First-principles data

We ran r2SCAN on cubic CoRu₇ in Fm3̄m and found that its volume is 13.2 Å³/atom.
When C16H14IN3S2 in P1 (at 4.5 GPa) is calculated with rVV10 (remark: doubtful: the cell isn't fully relaxed), the volume is 9.3 Å³/atom.
When Ba2SnTe3 in C2/c is calculated with PBEsol, the volume is 39.1 Å³/atom.
When K2AlF6 in P-3m1 (at 20 GPa) is calculated with WC, the volume is 10.4 Å³/atom.
When tetragonal Au₂AsPSe₈ in P4̄ is calculated with MACE-MPA-0 (machine-learned potential) (remark: doubtful: it relaxed to a cell whose proportions differ from the given one's by over 8%), the volume is 27.6 Å³/atom.
We ran PBEsol on Pd3In4 in R-3m and found that its volume is 20.7 Å³/atom.
We ran PBEsol on orthorhombic V₃Rh₃Co₂ in Immm (P = 8 GPa) and found that its volume is 12.0 Å³/atom.
We ran PET-OMAD-S+D3(BJ) (machine-learned potential) on orthorhombic CuHg₂AlTe₄ in Pmn2₁ (-2% [100] uniaxial strain) and found that its volume is 29.2 Å³/atom.
We ran LDA on trigonal Rb₂KNb₃O₉ in P3m1 (P = 6 GPa) and found that its volume is 12.3 Å³/atom.
We ran r2SCAN on Sr2YRuO6 in C2/m and found that its volume is 13.7 Å³/atom.
When cubic Fr₂KAlCl₆ in Fm3̄m is calculated with r2SCAN, the volume is 30.6 Å³/atom.
We ran r2SCAN on SrCuZnAs2 in F222 (I-4m2 order) and found that its volume is 20.5 Å³/atom.